a vacuum-separated Hf₀.₅Zr₀.₅O₂ (101) slab containing 8 cation planes and constructed from the non-centrosymmetric orthorhombic structure (space group Pca2_1) (polar direction c, Hf/Zr/Hf/Zr plane sequence, each surface loses 3 O per 37 Å² cell and gains 2 F per O lost) was studied in r2SCAN+rVV10 (remark: not checked against measurements; the k-mesh can miss a band edge), where its ionisation potential at the positive polar surface equals 8.87 eV, its ionization potential (IP) of the negative polar face equals 9.82 eV, its depth of the conduction band minimum below the vacuum level of the positive polar face equals 4.49 eV, its EA (negative polar face) equals 5.45 eV and its calculated band gap (counting any surface states) equals 4.4 eV. Within r2SCAN+rVV10, a free-standing (111) film of 6 cation layers cut from monoclinic (P21/c) HfO2 (bare) (remark: not checked against measurements; the k-mesh can miss a band edge) is found to have a mean IE of the two faces of 7.18 eV, an EA (average of both surfaces) of 2.70 eV and a calculated band gap (counting any surface states) of 4.5 eV. Within r2SCAN+rVV10, a free-standing (111) slab of nonpolar orthorhombic (Pbcn) ZrO₂ with 5 cation layers (indexed with a = 5.0 Å, b = 5.6 Å, c = 5.2 Å, no adsorbates) (remark: the same calculation in HSE06 missed its lab check; the Pbcn crystal isn't quite a minimum; it may have no barrier to the lower form; only metastable; the k-mesh can miss a band edge) is found to have an E_vac − E_VBM(bulk) averaged over both surfaces of 7.53 eV.